DFT results

We ran r2SCAN+SOC on a neutral N vacancy (next to 5 Ti) in TiNbCN [P-6m2] (36-atom cell) and found that its near-Fermi-level density of states (DOS, window half-width ≈ 0.4 eV) is 0.454 states/eV per atom. We ran r2SCAN on the neutral Pd_Ga defect (4-fold site) in ordered SrPd₂Ga₁.₅Al₀.₅ [P4̄m2] (supercell size: 40 atoms) and found that its average outward movement of the atoms coordinating the defect site is 0.121 Å and its maximum host-atom displacement is 0.122 Å. When the Ta_Nb defect (14-fold site) in Nb₈N [P4₂/mnm] (1 out of 32) is calculated with PBEsol, the near-Fermi-level density of states (DOS, window half-width ≈ 0.4 eV) is 0.880 states/eV per atom. We ran BEEF-vdW on Y6PdCu5 [Cmmm] and found that its calculated Eg is 0.0 eV. When Pt₃Ru₂ [R3̄m] is calculated with PBEsol, the near-Fermi-level density of states (DOS, window half-width ≈ 0.4 eV) is 1.056 states/eV per atom. When HfCoNiGa [F-43m] is calculated with PET-OMat-S (machine-learned potential) (remark: without LO-TO splitting), the highest Γ-point phonon frequency is 198 cm-1. We ran r2SCAN+D3(BJ)-ATM on Al₅CuRh₆(010) [Cmmm] (t_film = 12.6 Å) and found that its near-Fermi-level density of states (DOS, window half-width ≈ 0.2 eV) is 0.411 states/eV per atom. When tetragonal NbCeO₄(001) (t_film = 5.6 Å) is calculated with PBEsol, the E_vac − EF is 3.5 eV. When La2Pd4As3Te [P-4m2] is calculated with HSE06, the near-Fermi-level density of states (DOS, window half-width ≈ 0.4 eV) is 0.378 states/eV per atom. When awaruite (Ni₃Fe) is calculated with r2SCAN, the net magnetic moment μ is 1.3 μB/atom. When it is measured, the saturation moment per atom is 1.22 μB (single crystal, 300 K, atomically ordered, volume magnetization). When Zr substituting for Ba (14-fold site) in Ba2Mg3Si4 [P-1] (1 in 8) is calculated with r2SCAN, the lattice parameter a is 4.556 Å, the cell length b is 6.460 Å, the c lattice constant is 15.50 Å, the average distance from the dopant site to its 14 nearest neighbors is 3.417 Å and the change in cell volume per atom is -2.822 %. We ran r2SCAN on Ca substituting for Ba in BaZn5 [Cmcm] (1 in 4) and found that its energy of substitution is 0.2 eV. When K2HfH2F4 [Amm2] is calculated with SevenNet-l3i5 (machine-learned potential), the bulk modulus K is 44 GPa. We ran r2SCAN+rVV10 on a free-standing 2D crystal of ordered MgBr₀.₅I₁.₅ [Pm] (thickness of 3 layers) and found that its VBM depth below vacuum is 6.6 eV. When the neutral Vac_O defect (site 2 of 4) in ordered AlTa₀.₅Nb₀.₅O₄ [C2] (24-atom supercell, referenced to the pure elements) is calculated with HSE06 (remark: doubtful: it includes the strain energy of another functional's geometry), the formation energy is 5.5 eV. When the Cl_F defect (next to 1 Na and 2 Y) in ordered Na₀.₅Li₀.₅YF₄ [Cmcm] (1 out of 16) is calculated with MS0, the calculated largest gap near EF is 7.209 eV and the calculated gap between the highest occupied and lowest unoccupied levels is 7.209 eV. When ZnNi₂Co₃Si₉ [C2/c] (distant dopant pair) is calculated with r2SCAN, the d_min(Zn–Zn) is 4.711 Å. When the neutral Vac_Ga defect in Ga₄Ag₈Sr [C2/m] (26-atom supercell, referenced to the pure elements) is calculated with rev-vdW-DF2 (remark: doubtful: it includes the strain energy of another functional's geometry), the formation energy is 0.7 eV. When ordered Na₀.₁₂₅Li₀.₈₇₅ [Im3̄m] is calculated with HSE06, the calculated Eg is 0.0 eV. When the neutral Vac_Na defect (site 1 of 2) in TlNa₂SbI₆ [R3] (supercell size: 30 atoms) is calculated with optPBE-vdW (remark: doubtful: the moment doesn't fit the electron count, so bands are partly filled on this k-mesh), the total spin moment ms of the cell is 0.556 μB and the largest on-site spin moment is 0.081 μB. When a neutral Ge vacancy (next to 6 Se) in Sn2Ge2S3Se5 [P3m1] (36-atom cell, from the pure elements) is calculated with SevenNet-l3i5+D3(BJ) (machine-learned potential), the formation energy is 2.2 eV. We ran PBEsol on a film, in (111) orientation, of Co₆Hf₂B (thickness t ≈ 9 Å (ordered-cell indices), Ni substitution at the outermost Co sites) and found that its calculated Eg is 0.0 eV. When the In_Mo defect (site 1 of 2) in beta′-MoO₃ (1 out of 8) is calculated with PBEsol, the energy of substitution is 7.9 eV. We ran HSE06 on Sb substituting for Te in Cu2Al2S3Te [C2] (1 in 4) and found that its calculated largest gap near EF is 1.124 eV, its calculated gap between the highest occupied and lowest unoccupied levels is 0.540 eV, its total spin moment ms of the cell is 1 μB and its largest on-site spin moment is 0.372 μB.